First-principles data

[LDA] W3TaSe3Te5 (Pm): calculated band-gap energy = 0.00 eV